Q: What does PBEsol give for monoclinic SnGe₃Se₄ in Cm?
A: The mean distance from the Se site to its 6 nearest neighbours is 2.848 Å.